Computed values

NiBa2N2 in I4/mmm, (001)-oriented surface, film thickness 18.9 Å by N12-SX => IP 1.93 eV